Simulation summary

formula; symmetry; case; functional; remark; result
Zn₄Ba₃Ge₂(010) surface; C2/m; 6.6 Å thick layer; GGA-PBEsol; -; surface formation energy 0.78 J m⁻²
Ta3Nb2V2N7; P3m1; -; LC-ωPBE; doubtful; "calculated maximum bandgap in the neighbourhood of the Fermi energy 1.176 eV; calculated HOMO-LUMO energy gap ΔEHL 1.176 eV"
NiBa₂O₄(001) surface; I4/mmm; 12.9 Å thick layer; WC; doubtful: it includes the strain energy of another functional's geometry; surface formation energy 0.36 J m⁻²
Sc₅YS₆; C2/m; -; PET-MAD-S 1.6 (machine-learned potential); -; "GH 54.87 GPa; Young's modulus (Voigt–Reuss–Hill average) 139.1 GPa; Poisson's ratio (Hill) 0.268; longitudinal sound velocity vl (polycrystalline) 6.722 km s⁻¹; aggregate shear-wave velocity VS 3.787 km s⁻¹; Debye temperature from elastic constants 476.0 K"